| Crystal | Space group | System | Theory | Remark | Result |
|---|---|---|---|---|---|
| Au4Ag2Pt9 | P-1 | - | PET-OMAD-S (machine-learned potential) | - | mean atomic volume 15.6 Å^3/atom |
| La2SrS2F4 | I4/mmm | (100) surface, 8.0-Å-thick slab | SevenNet-l3i5 (machine-learned potential) | - | surface formation energy 0.61 J/m^2 |
| Zn3Hg3SeS3Te2 | Cm | - | vdW-DF-C09 | doubtful: it includes the strain energy of another functional's geometry | formation energy from the elements -0.39 eV atom⁻¹ |
| Ni4Zr3As2Sb2 | I-42m | - | SevenNet-0 (machine-learned potential) | - | shear modulus (VRH average) 43.50 GPa; Young's modulus (Voigt–Reuss–Hill average) 116.1 GPa; elastic stiffness constant C11 194.6 GPa; elastic stiffness constant C12 83.22 GPa; elastic stiffness constant C13 82.27 GPa; elastic stiffness constant C33 171.7 GPa |